Simulation summary

BaO6W2 in Cmcm, No. 63 by DFT-HSE06 → formation energy from the elements -2.35 eV atom⁻¹
CrVO4-type O4PV by r2SCAN+U → formation energy from the elements -2.57 eV atom⁻¹
CaMn4O12Tb3 in Pm, No. 6 by DFT-r2SCAN → formation energy from the elements -2.96 eV atom⁻¹
Nb3S3Se in P63/m, No. 176 by DFT-r2SCAN → formation energy from the elements -1.20 eV atom⁻¹
AlSiTe in R-3m by r2SCAN+rVV10 → formation energy from the elements -0.29 eV atom⁻¹
CaCd2Sb2 in P-3m1, No. 164 by r2SCAN+rVV10 → formation energy from the elements -0.58 eV atom⁻¹
CaGeN2 in I-42d by DFT-r2SCAN → formation energy from the elements -0.79 eV atom⁻¹
murchisite (Cr5S6) in P-31c by DFT-r2SCAN → formation energy from the elements -0.98 eV atom⁻¹
O3-CrKS2 by r2SCAN+rVV10 → formation energy from the elements -1.28 eV atom⁻¹
AgKSe2 in Pmmm, No. 47 by r2SCAN+rVV10 → formation energy from the elements -0.57 eV atom⁻¹
Ru4Ir5 in I4/mmm by DFT-r2SCAN → formation energy from the elements -0.02 eV atom⁻¹
Ga2O7Si2 in C2/c, No. 15 by DFT-r2SCAN → formation energy from the elements -2.57 eV atom⁻¹